First-principles data

1. CsK2InCl4 in P2/m, on the lattice of RbK2InCl4: PET-OMAD-S (machine-learned potential) (remark: without LO-TO splitting) ω_max(Γ) 166 cm-1